orthorhombic AgCd₂InS₄ (Pmn2₁) by r2SCAN -> clamped-ion permittivity ε_∞ computed with the r2SCAN functional 5.85
hexagonal BaThN₂ (P6₃/mmc) by HSE06 -> calculated direct gap E_g^dir 1.48 eV